## atomistic model 4 of SiO<sub>2</sub> on the basal planes of 4H-SiC, regular C-C bond with added H (charge -1; 0.5 Å into the 4H-SiC from the interface at the Si face (0001) of 4H-SiC; nearest its centre are C at 0.5 Å, H at 1.0 Å and C at 1.2 Å) in a stack
PBEsol on HSE06 geometries results
remark: atoms' shifts narrowly missed their lab check; one small model of the interface; the named bond stays whole, and another breaks
initial-state contribution to the defect-induced C 1s binding-energy shift ΔE<sub>B</sub> of an individual atom 3.9 Å from the defect center (algebraically higher of 2 distinct shifts at that distance): -0.37 eV